compound & space group & case & functional & average volume per atom [Å^3/atom] \\
\hline
rhombohedral MgZr₂Pt₄Zn & R-3m & - & PET-OMat-S (machine-learned potential) & 17 \\
monoclinic C₃H₉ISn & P2₁/m & at 3 GPa & DFT (LDA) & 10 \\